Simulation summary

r2SCAN+U gives ZnNi<sub>3</sub>B<sub>4</sub>O<sub>10</sub> (No. 1) an upper bound on the polarization switching barrier of 183 meV per atom, a potential-well depth of the polar phase (upper limit) of 183 meV per atom, an intrinsic coercive field E<sub>c</sub> (upper bound) of 99.0 MV/cm and an energy difference ΔE (non-polar reference minus polar structure) of 183 meV per atom. r²SCAN predicts that Cd3(BO3)(PO4) (Pna21) has an upper bound on the polarization switching barrier of 278 meV per atom, a potential-well depth of the polar phase (upper limit) of 278 meV per atom, an intrinsic coercive field E<sub>c</sub> (upper bound) of 112 MV/cm and an energy difference ΔE (non-polar reference minus polar structure) of 278 meV per atom.